Simulation summary

Crystal & Symmetry & Functional & Result \\
\hline
BaAuZn2Al & I4mm & r²SCAN & number of electrons in occupied 3p states per Al atom 3.2; aluminum 3p band centre (filled states only, Fermi level at zero) -2.28 eV \\
cesium cobalt scandium fluoride (Cs₂Co₃ScF₁₂) & P-1 & r2SCAN+U & number of electrons in occupied 5p states per Cs atom 6.0; normalized first moment of the occupied Cs 5p projected density of states about the VBM -7.11 eV; number of electrons in occupied 3d states per Co atom 7.0; normalized first moment of the occupied Co 3d projected density of states about the VBM -3.39 eV; number of electrons in occupied 3d states per Sc atom 1.0; normalized first moment of the occupied Sc 3d projected density of states about the VBM -4.92 eV \\